Computed values

Crystal; Symmetry; System; Method; Remark; Result; experiment
Ba2InO4; No. 139; -; r2SCAN+rVV10; -; "elongation of the Wulff shape 1; flatness of the equilibrium crystal shape 1.26; Wulff-shape surface energy Σγ_hkl A_hkl/ΣA_hkl 0.862 J m-2; formation energy at a particle size of 5 nm -2.234 eV per atom"; -
DyNi2P2; I4/mmm; -; DFT (r2SCAN); 4f levels left out; calculated bandgap energy 0.00 eV; -
GeIn2N4Zn; No. 121; -; hybrid DFT (HSE06); -; "calculated Eg (direct) 1.57 eV; calculated Eg^SOC 1.56 eV"; -
CdK6O4(11-20) surface; No. 186; -; r2SCAN+rVV10; -; surface formation energy 0.44 J m-2; -
Cd3STe2; No. 156; point defect Fe_Cd; r2SCAN+rVV10, against HSE06's band edges; -; "EC − ED 0.60 eV; deepest defect transition level, from the nearer of the VBM and CBM 0.39 eV"; -
trigonal Na3InCl6; P-31c; -; hybrid DFT (HSE06); -; E_f -1.68 eV per atom; -
ordered LiMg0.5Zn0.5; No. 216; -; DFT (r2SCAN); -; magnetization M 0.00 μB per atom; -
B2Ni3O6 kotoite; -; -; DFT (r2SCAN); -; "rigidity modulus 82 GPa; modulus of elasticity in tension 212 GPa"; -
NdCuS2; P21/c; neutral S vacancy; r2SCAN+rVV10; 4f moments left out; total magnetic moment change ΔM upon vacancy formation 0.00 μB; -
β-Cu2V2O7; C2/c; (011) surface; r2SCAN+U+rVV10; -; E_vac − E_VBM 8.17 eV; -
Ca8N5; F-43m; (111) surface; r2SCAN+rVV10; -; surface formation energy 0.84 J m-2; -
ordered Mg0.25Zn0.75Se; No. 215; -; DFT (r2SCAN); -; "CB to CB+1 separation ΔE at the CBM k-point 1.35 eV; minimum energy spacing between the highest and second-highest valence bands near the band edge 0.00 eV; hole effective mass in the lightest direction 0.80 m_e; hole effective mass in the heaviest direction 0.80 m_e; energy separation between the VBM and the opposite-spin valence band edge 0.00 eV; energy separation between the highest and second-highest valence bands at the VBM k-point 0.00 eV"; -
AuGaLi; No. 187; -; DFT (r2SCAN); -; "elongation of the Wulff shape 1; flatness of the equilibrium crystal shape 1.639; Wulff-shape surface energy Σγ_hkl A_hkl/ΣA_hkl 0.72 J m-2; formation energy at a particle size of 5 nm -0.344 eV per atom; Wadell sphericity of the Wulff polyhedron 0.92"; -
As4Sc8Se3; No. 12; -; r2SCAN+rVV10; -; E_f -1.60 eV per atom; -
SrCa3Cu; P21/m; (101) surface; DFT (r2SCAN); -; electron work function 2.86 eV; -
Li5GaGe2O8; Cc; -; DFT (r2SCAN); -; magnetization M 0.00 μB per atom; -
STl2; No. 164; -; r2SCAN+rVV10; -; "ρ_calc 8.13 g/cm³; E_compound − E_competing phases 18 meV atom⁻¹; cohesive energy per atom 3.00 eV per atom; total density of states (TDOS) at EF 0.06 per eV per atom"; STl2 (R-3): density = 8.39 g/cm³ (298 K), cohesive energy = 2.52 eV per atom (heats of formation)
Ge4Ni7(011) surface; No. 44; spin-unpolarized; DFT (r2SCAN); -; surface formation energy 1.62 J m-2; -
CoFe6; No. 166; -; r2SCAN+rVV10; -; magnetization M 2.49 μB per atom; -
CuLaNiSn2(103) surface; No. 129; spin-unpolarized; DFT (r2SCAN); -; surface formation energy 1.12 J m-2; -
Al2Se2Te(310) surface; No. 109; -; DFT (r2SCAN); -; surface formation energy 0.52 J m-2; -
La4O9Sr3; No. 9; -; hybrid DFT (HSE06); -; cell volume per atom 16.3 Å³ per atom; -
CdCu2S3SeSi; No. 8; -; r2SCAN+rVV10; -; "ρ_calc 4.69 g/cm³; E_compound − E_competing phases 12 meV atom⁻¹; cohesive energy per atom 3.87 eV per atom"; -
PbS3; No. 11; -; hybrid DFT (HSE06); -; "calculated Eg (direct) 0.69 eV; calculated Eg^SOC 0.60 eV"; -